Calculated properties

r2SCAN+rVV10 gives RbAuSe in Cmcm a formation energy of -0.82 eV per atom.

HSE06 gives Rb2YBiS4 in P2/c a calculated band gap of 3.12 eV.

r2SCAN+rVV10 predicts that hexagonal CsTaO2Br2 in No. 189 has a calculated band gap of 2.63 eV.

PBE gives cubic GaHf4Se8 in No. 216 a formation energy of -1.15 eV per atom.